First-principles data

crystal & space group & system & functional & result \\
\hline
KLuS2 & R-3m & at 300 K & r²SCAN & a-axis lattice thermal conductivity 6.1 W m-1 K-1; κ$_{ph}$ ∥ b 6.1 W m-1 K-1; lattice thermal conductivity κ$_{l}$ in the c direction 2.8 W m-1 K-1 \\
monoclinic CsAuPSeS$_{2}$ & C2/m & for T = 600 K & r2SCAN+rVV10 & κ$_{L}$ 0.62 W m-1 K-1; κ$_{L}$ (isotopically pure) 0.62 W m-1 K-1; lattice thermal conductivity κ$_{L}$ for 100 nm grains 0.54 W m-1 K-1; thermal diffusivity of the lattice 0.43 mm²/s; volumetric heat capacity at constant volume 1.44 MJ/(m³ K); heat-capacity-weighted anharmonic linewidth-to-frequency ratio in percent 5.4 \\
orthorhombic Ba$_{2}$CrS$_{3}$ & Pnma & for T = 300 K & r2SCAN+rVV10 & κ$_{L}$ 1.8 W m-1 K-1; κ$_{L}$ (isotopically pure) 1.9 W m-1 K-1; lattice thermal conductivity κ$_{L}$ for 100 nm grains 1.4 W m-1 K-1; thermal diffusivity of the lattice 1.3 mm²/s; volumetric heat capacity at constant volume 1.46 MJ/(m³ K); heat-capacity-weighted anharmonic linewidth-to-frequency ratio in percent 2.0 \\
trigonal Y$_{2}$ScN$_{3}$ & P-3m1 & for T = 600 K & r²SCAN & a-axis lattice thermal conductivity 5.8 W m-1 K-1; κ$_{ph}$ ∥ b 5.8 W m-1 K-1; lattice thermal conductivity κ$_{l}$ in the c direction 5.5 W m-1 K-1 \\